(001) cleavage through a layer of substitutional Al on Mo sites in MoSi2 (molybdenum disilicide) (I4/mmm) (C11b structure, Al sheet of 2.44 nm⁻² or 1 per 4 primitive surface cells, uncharged cell, fracture plane between atomic layers spaced 1.33 Å, Si outermost on each face) was studied in DFT (r2SCAN) (remark: not checked against measurements), where its change in the relaxed work of separation per Al atom (its segregation energy from the crystal to the new surface, negative if it embrittles) equals -1.79 eV, its relative change in the relaxed work of separation (from the pure crystal's) equals -14.2 % and its relaxed work of separation (both faces together) equals 4.23 J/m².